DFT results

Within HSE06 (partly with r²SCAN force constants) + T-matrix and Boltzmann transport, W_{C} in 4H-SiC (4H polytype, C(h) site, neutral, W relaxed off-site into an interstitial-vacancy-like configuration, directionally averaged) (remark: the same calculation in r2SCAN missed its lab check; from a small supercell, whose images affect the defect strongly) is found to have a lattice thermal conductivity at 300 K for a defect concentration of 1 × 10¹⁷ cm⁻³ of 461 W/(m K), a κ_lat(300 K) at a defect concentration of 1×10¹⁸ cm⁻³ of 405 W/(m K), a lattice thermal conductivity κ_l (300 K, 1e19 defects/cm³) of 269 W/(m K) and a phonon thermal conductivity at 300 K and a defect density of 1 × 10²⁰ cm⁻³ of 105 W/(m K).
Within HSE06 (partly with r²SCAN force constants) + T-matrix and Boltzmann transport, Mg_{i} in bixbyite In2O3 (Ia-3) (charge state +2, free-carrier scattering neglected, defect concentration 1 × 10²⁰ cm⁻³) (remark: the same calculation in r2SCAN missed its lab check on dopants that give free carriers; the defect's scattering is probably a little low) is found to have a mean phonon-defect scattering rate at 0.5 THz (force-constant perturbation only) of 0.025 ns⁻¹, a mean phonon-defect scattering rate at 1 THz (force-constant perturbation only) of 0.51 ns⁻¹, a mean phonon-defect scattering rate at 1.5 THz (force-constant perturbation only) of 3.6 ns⁻¹, a mean phonon-defect scattering rate at 2 THz (force-constant perturbation only) of 16 ns⁻¹, a mean phonon-defect scattering rate at 3 THz (force-constant perturbation only) of 100 ns⁻¹ and a mean phonon-defect scattering rate at 4 THz (force-constant perturbation only) of 120 ns⁻¹.
An O atom (bonded to 1 In, 1 Ga and 2 Zn; 3.23 Å from the defect) at an O vacancy (charge +2; the missing O was bonded to 2 In and 2 Zn; nearest metals Zn at 1.6 Å, Zn at 1.9 Å, In at 2.5 Å, In at 2.6 Å and Ga at 3.0 Å) in InGaZnO4 quenched into the amorphous state at 270 K ps⁻¹ was studied in LAK on r²SCAN geometries (remark: such values missed their lab check; a learned potential made the glass; includes a lasting rearrangement of the glass), where its C_Q(¹⁷O) equals -1.28 MHz.
Within r²SCAN+rVV10 on r²SCAN geometries, Cu_i in amorphous CaMgSi2O6 (energetically preferred site of each cell, arithmetic mean over cells) (remark: not checked against measurements; a learned potential made the glass) is found to have a charge-state transition level (+2/+1) referenced to the VBM of 1.07 eV and a charge-state transition level (+1/−1) referenced to the VBM of 3.58 eV.
Within r²SCAN+rVV10, a free-standing α-Al2O3(10-10) thin film (corundum, R-3c, 12 cation layers) (indexed using lattice constants 4.8 × 4.8 × 13.0 Å, double-sided O adsorption as peroxo species, +2 O per face per lateral cell of 62 Å²) (remark: not checked against measurements) is found to have a surface energy (mean of both faces, relative to the crystal and free O2 at 0 K) of 2.45 J/m^2, an E_rel (refs. bulk R-3c α phase and free O2, 0 K) of 392.6 meV per cation, an energy of the peroxide-bearing film minus that of the bare film and the O2 consumed, per added O of -0.399 eV and a vacuum-level difference ΔE_vac between the two sides (absolute value) of 0.00 eV.
Within r²SCAN on r²SCAN+rVV10 geometries, the adsorbed product of the step N-HfCl(NH2)2* + NH3 → N-Hf(NH2)3* + HCl (earlier: HfCl4 binds at N-H and loses Cl as HCl, then NH3 replaces the grafted group's Cl with NH2, releasing HCl (twice)) on β-Si3N4(0001) with 6.0 NH2 and 6.0 NH per nm² (coverage 0.67 per nm²) (remark: the product may have lower forms) is found to have a ΔE_vac relative to the adsorbate-free surface of 0.30 eV.
Within HSE06, a Ga_{Si}-Fe_{i} pair in Si (charge +1, spin 2, about Cs symmetry, nucleus: Si with 3 Si at 2.35 to 2.40 Å, 1 Ga at 2.49 Å and 1 Fe at 2.62 Å, 2.62 Å from the atom with the most spin, mean of 2 alike) (remark: the isotropic part lacks core polarization) is found to have a ²⁹Si isotropic hf coupling (A_xx + A_yy + A_zz)/3 of -9.58 MHz and an anisotropic ²⁹Si hyperfine constant b (A∥ = a + 2b) of -3.04 MHz.
A free-standing 0.63 nm thick (100) film of Mo (Im-3m) (4 atomic layers, with 10.1 F atoms/nm² adsorbed in an ordered layer on the top face, 300 K, current along [001]) was studied in r2SCAN (remark: not checked against measurements), where its G_ball/W (ΔE_F = -0.2 eV) equals 7.70 G₀/nm, its G_ball/W (ΔE_F = -0.1 eV) equals 7.09 G₀/nm, its G_ball/W (ΔE_F = +0.1 eV) equals 6.65 G₀/nm and its G_ball/W (ΔE_F = +0.2 eV) equals 6.56 G₀/nm.
Within r2SCAN, C_{i} in α-quartz SiO2 (P3_221) (total magnetization (μB): 1 for q = +1, 0 for q = 0) (remark: one charge is never the lowest (negative U); the same atoms are lower as another defect) is found to have a configuration coordinate displacement ΔQ for the +1/0 transition of 1.50 amu^½ Å and a max. atomic displacement, +1/0 of 0.11 Å.
Within RPBE//rev-vdW-DF2, the (3 1 0) CuAl surface (C2/m) (outer planes as cut: Al/Al/Al/Cu at depths of 0.0/0.1/0.2/0.5 Å, axes: 12.1 × 4.1 × 6.9 Å) (remark: not checked against measurements) is found to have an electron work function of 4.34 eV.
Li on Zr's site in monoclinic ZrO2 (P21/c) (net spin 1 μB at charge 0 and 0 μB at charge -1) was studied in HISS (remark: this method missed its lab check), where its acceptor ionization energy (0/−1) equals 2.09 eV and its charge-state transition level (0/−1) under the CBM equals 4.04 eV.
the gas-phase dissociative electron attachment e⁻ + HfCp2Br2 → HfCpBr2 + Cp⁻ was studied in B2GP-PLYP-D3(BJ)//ωB97X-D3(BJ) (remark: not checked against measurements), where its thermodynamic threshold energy at 0 K equals 2.38 eV.
Within r²SCAN+rVV10, a surface Si atom (bonded to Si and 3 Ti, and to 2 Si of the adsorbate; 0.1 Å above the adsorbate-free surface's top heavy atom) beside reacted Si2H6 (split into 2 × SiH3 (on Si and Ti)) on clean C54-TiSi2(001) (0.64 nm⁻² coverage) (remark: the thin slab distorts; the surface is metastable, as it has a lower form; other products may be lower) is found to have a silicon–silicon bond length of 2.49 Å, a shortest Si–Ti bond length of 2.58 Å, a longest Si–Ti bond of 2.76 Å, a shortest bond length Si-Si (to the adsorbate) of 2.36 Å and a longest bond length Si-Si (to the adsorbate) of 2.45 Å.
Within r2SCAN, Ru substituting for Ni at the Σ9 (221)[1-10] symmetric tilt grain boundary in CsCl-type NiAl (substituting for Ni 2.8 Å from the boundary plane, one solute atom per 0.74 nm²) (remark: not checked against measurements) is found to have a solute segregation energy, referenced to a substitutional site in bulk NiAl (negative values favour segregation) of 0.38 eV.
Within r²SCAN+rVV10, an isolated slab with 6 metal-atom layers built from bulk ferroelectric Pca21 Hf0.5Zr0.5O2 in the (001) orientation (NH3 coverage of 2 per 26 Å² on each side, polar axis along [001], Hf and Zr on alternating planes, faces identified by the as-cut polarization) (remark: not checked against measurements; the film left that phase as it relaxed, and what it became depends on the search) is found to have a surface excess energy per unit area relative to the parent crystal and gaseous NH3 at 0 K, averaged over both sides of 0.674 J/m^2 and a relative energy (references: bulk monoclinic P21/c and free NH3, 0 K) of 224.7 meV per cation.
gaseous Hhfac (name: hexafluoroacetylacetone (enol)) was studied in binary-encounter-Bethe (BEB) theory on Hartree-Fock orbitals with an ωB97M-V threshold (remark: not checked against measurements), where its electron energy at the peak of the ionisation cross section equals 114 eV.
Within r2SCAN, an O atom (neighbours Zn at 1.97 Å (which has 4 O), In at 2.13 Å (4 O), Zn at 2.23 Å (5 O), In at 2.23 Å (4 O); 2.23 Å from the defect) at an O vacancy (charge +1; the missing O was bonded to 3 In; nearest metals In at 2.0 Å, In at 2.0 Å, In at 2.2 Å, Zn at 3.2 Å and Zn at 3.2 Å) in In-Zn-O in the amorphous phase (In:Zn at. ratio 1:5) (remark: a learned potential made the glass; it may ionize in a larger cell; this form is never the stable one in HSE06) is found to have a s-projected atomic spin population (PAW sphere) of 0.007 electrons and an α minus β p-electron population in the atom's PAW sphere of 0.057 electrons.
An O atom (bonded to 3 In and 1 Ga; 2.35 Å from the defect) at an O vacancy (charge +2; the missing O was bonded to 3 In and 1 Ga; nearest metals In at 2.1 Å, Ga at 2.1 Å, In at 2.4 Å, In at 2.7 Å and Ga at 3.1 Å) in In-Ga-O in the amorphous phase (In:Ga at. ratio 2:1) was studied in r2SCAN (remark: not checked against measurements; a learned potential made the glass; without the cell's charged background, about 0.2 eV higher per unit of positive charge; with the core hole its sign may differ), where its initial-state O 1s core-level binding energy shift relative to the O average in the defect-free film equals 0.52 eV and its O 1s binding energy shift in the initial-state approximation, relative to the same atom without the defect equals 0.61 eV.
the gas-phase reaction Sb(NEtMe)3 → Sb(NHMe)(NEtMe)2 + C2H4 was studied in transition-state theory on r²SCAN-D4//PBE0-D3(BJ) (remark: not checked against measurements), where its log10(k∞/s⁻¹) at 200 °C equals -13.9, its log10(k∞/s⁻¹) at 300 °C equals -9.2 and its log10(k∞/s⁻¹) at 400 °C equals -5.8.
An In atom (neighbours O at 2.06, 2.09, 2.25 and 2.49 Å; H at 1.82 Å; nearest metal Zn at 3.28 Å; 1.82 Å from the defect) at interstitial H (charge -1; as H on metal; nearest metals In at 1.8 Å, In at 2.0 Å, Ga at 2.8 Å, Zn at 3.3 Å and Zn at 3.4 Å) in amorphous 4:2:3 indium-gallium-zinc oxide was studied in LAK ΔSCF on r²SCAN geometries (remark: not checked against measurements; a learned potential made the glass; usually not the lowest form at this charge; includes a lasting rearrangement of the glass; without the cell's charged background, about 0.2 eV higher per unit of positive charge), where its In 3d core-level binding energy shift relative to the In average in the defect-free film equals 0.23 eV.
V_{Al} in Al3Ni (Pnma) was studied in PBEsol + transition-state theory with r²SCAN vibrations (remark: the same calculation in r2SCAN missed its lab check on diffusion in compounds), where its log10 of the defect diffusion coefficient along the a axis in cm²/s at 300 °C equals -7.1.
Cu3Au-type NbIr3 (DFT-r2SCAN optimised crystal structure) was studied in r²SCAN with spin–orbit coupling, where its Sharvin conductance per unit area through the (001) plane equals 0.580 ×10¹⁵ S/m², its Sharvin conductance per unit area through the (110) plane equals 0.549 ×10¹⁵ S/m² and its Sharvin conductance per unit area through the (111) plane equals 0.561 ×10¹⁵ S/m².
Within transition-state theory on rev-vdW-DF2//r²SCAN+rVV10, the reaction O-H* + Ru(tmm)(CO)3 → O-Ru(CO)3(tmm·H)* (Ru(tmm)(CO)3 = tricarbonyl(trimethylenemethane)ruthenium) at a full inhibitor layer of ethanol (bound by EtOH + OH* → C2H5O* + H2O; 5.9 per nm²), less one molecule per cell, on amorphous HfO2 with 6.7 OH/nm² (lateral cell area 1.19 nm², under 10 Pa of gas) (remark: not checked against measurements; from a constrained structure, not a true saddle; one patch of a glass that a learned potential made; with estimated vibrations) is found to have a log10(k/s⁻¹) from the adsorbed state at 250 °C of -11.0.
Within r²SCAN+rVV10, polar Pca2₁ Hf0.5Zr0.5O2 containing Y on 6.25% of cation sites together with compensating O-site vacancies on 1.56% of O sites (lattice-matched to the polar phase's (111) plane under +1% biaxial strain, own minimum-energy orientation, cation disorder from a single Hf15Zr15Y2O63 SQS) is found to have an effective coordination number of O of 3.4 and a mean bond length around O of 2.146 Å.
Within r²SCAN+rVV10, the reaction Pb (adatom) + Ge (top layer) → Pb (top layer) + Ge (adatom) (incorporation of an adatom) on clean Si(001)-2×1, with its top layer of Ge (2.36 nm² cell) (remark: its k-points omit Γ, so the gap may be too wide) is found to have a highest occupied level of the slab (with Pb as an adatom, relative to vacuum) of -4.98 eV, a lowest unoccupied level of the slab (with Pb as an adatom, relative to vacuum) of -4.31 eV, a highest occupied level of the slab (with Pb in the top layer, and the Ge atom that it displaced as an adatom nearby, relative to vacuum) of -5.07 eV and a lowest unoccupied level of the slab (with Pb in the top layer, and the Ge atom that it displaced as an adatom nearby, relative to vacuum) of -4.37 eV.
Cd_{Ga} in GaN (total magnetization (μB): 1 for q = 0, 0 for q = -1) was studied in r2SCAN, where its configuration coordinate displacement ΔQ for the 0/-1 transition equals 0.60 amu^½ Å and its max. atomic displacement, 0/-1 equals 0.03 Å.
An In atom (bonded to 5 O at 2.08 to 2.28 Å) (the lower in coupling of 2 such) in In-Zn-O in the amorphous phase (In:Zn at. ratio 5:1) (quenched structure 1, no defects) was studied in LAK on r²SCAN geometries (remark: such values missed their lab check, which had only other elements; a learned potential made the glass), where its C_Q (e²qQ/h) of ¹¹⁵In equals -265 MHz.
Within HSE06, Ti_{Zn} in ZnTe (μ_i = μ_i(pure element) for every species) (remark: a hybrid suits this metal reservoir poorly; not checked against measurements) is found to have a defect formation energy with E_F halfway between the VBM and CBM of 0.16 eV, a stable charge state q at midgap E_F of 0.00 e, a defect formation energy ΔH_D,q (q = +1, E_F = E_V) of -0.49 eV and a defect formation energy ΔH_D,q (q = 0, E_F = E_V) of 0.16 eV.
Within r2SCAN, a Ti atom (bonded to 3 N at 2.05 to 2.10 Å, 1 O at 2.31 Å and 1 Zr at 3.46 Å; in the electrode's outer plane that the polarization points towards) in a stack of orthorhombic Hf0.5Zr0.5O2 sandwiched between two TiN(111) electrodes (remark: one small model of the interface; the stack's own moments are left out) is found to have a Bader charge on Ti in the ground state of 1.21 e.
Within scalar-relativistic r²SCAN, an isolated pair of neutral W and Bi atoms (lowest electronic state found, relative to the separate atoms) (remark: not checked against measurements; lacks spin-orbit coupling, which matters here) is found to have a potential energy of interaction with the atoms 1.2 Å apart of 153.0 eV, a potential energy of interaction with the atoms 1.3 Å apart of 102.0 eV, a potential energy of interaction with the atoms 1.4 Å apart of 67.86 eV, a potential energy of interaction with the atoms 1.5 Å apart of 45.43 eV, a potential energy of interaction with the atoms 1.6 Å apart of 29.72 eV and a potential energy of interaction with the atoms 1.8 Å apart of 11.37 eV.
gaseous FeO(OH)2⁺ (cation of: dihydroxooxoiron) was studied in ωB97M-V//ωB97X-D3(BJ) (remark: a ground state's spin is unsure; spin-contaminated), where its lowest-energy spin multiplicity equals 4.
Within rev-vdW-DF2, the reaction Co(iPr-amd)2* + O* → Co(CH3CH(CH2)NC(CH3)NCH(CH3)CH3)(iPr-amd)* + OH* on Co(0001) (iPr-amd: N,N'-diisopropylacetamidinate) (remark: this method missed its lab check; the barrier may be far too high, as the path may not begin at the reactant's lowest pose) is found to have an activation barrier with respect to the separately adsorbed reactants of 1.77 eV.